The (110) surface plane of YCu2O4 in I41/a, no. 88 (top layer O, then 2 Cu, from the bulk band edges) was studied in hybrid DFT (HSE06), where its electron affinity equals 4.97 eV.
Within DFT (r2SCAN), the (010) surface of LiMgAsO4 in Pnma (ending in half a plane of Li over O, from the bulk band edges) is found to have an electron affinity of 2.82 eV.
The (110) surface plane of ordered PbZr0.5Ti0.5O3 in P4mm, no. 99 (top layer Pb2O2, then ZrTiO4, from the bulk band edges) was studied in hybrid DFT (HSE06), where its electron affinity equals 1.99 eV.
Within hybrid DFT (HSE06), the (111) surface plane of RuSeS in P213, no. 198 (top layer 3 Se, then S, from the bulk band edges) is found to have an electron affinity of 5.46 eV.